First-principles data

At the r2SCAN+rVV10 level, ScTa₃N₆ [Ia3̄, no. 206] shows a heat of formation of -1.51 eV atom⁻¹.